formula; space group; case; method; remark; result
Cu₂SO₃; P2₁/c, monoclinic; -; optB88-vdW; -; theoretical band gap 1.92 eV
W₃InO₉; P6mm, hexagonal; -; PBEsol; -; formation energy -2.08 eV per atom
Mn2SiGe; P21; -; PBEsol+DMFT; -; "largest lasting moment of a d shell in the paramagnet 0.866 μB; largest instantaneous moment of a d shell 2.064 μB; mass enhancement of the quasiparticles 2.032"
Ba₂La₂ZnW₂O₁₂; R-3, rhombohedral; -; CHGNet 0.3.0 (machine-learned potential); without LO-TO splitting; highest zone-center phonon frequency 746 cm⁻¹
Ba₂CoZnO₂S₂; P3m1, trigonal; on the lattice of Sr2CoZnO2S2; HSE06; -; "largest spin moment on one atom 2.564 μB; median energy of the optical transitions 8.559 eV"
CaFeCl₅; C2/c, monoclinic; -; r2SCAN; not the ground state; mean distance from the Fe site to its 6 nearest neighbours 2.386 Å
La₂InTe; R-3m, rhombohedral; -; SevenNet-l3i5 (machine-learned potential); doubtful: it relaxed to a cell whose proportions differ from the given one's by over 8%; volume 36.0 Å³ per atom
MgTl₂CdF₆; P4/mmm, tetragonal; -; HSE06+BSE; -; refractive index at 589 nm with excitons 1.902